According to r2SCAN+rVV10, ZrGeTe (No. 129) (spin-unpolarized) has a calculated density of 7.03 g/cc, a cohesive energy of 5.08 eV per atom and an electronic density of states at the Fermi level N(EF) of 0.183 per eV per atom. When ZrGeTe (tetragonal, P4/nmm) is measured, the density is 7.51 g/cm³ (directly measured, not X-ray).
According to r2SCAN+rVV10, a neutral bismuth vacancy in Bi₃TeS₂ (No. 164) (Bi-rich limit) has an E_form of 1.11 eV.
At the band alignment in G0W0 (on r2SCAN's bands) level, a (010)-oriented surface of Ac₂GaN₃ (No. 15) (remark: about 1.3 eV more on a face of like energy) shows an IP (G0W0) of 3.02 eV and an electron affinity from one-shot GW of 0.33 eV.
According to r2SCANh, K₇SmIrTa₇O₂₄ (No. 1) has a mean atomic volume of 13.6 Å³ per atom.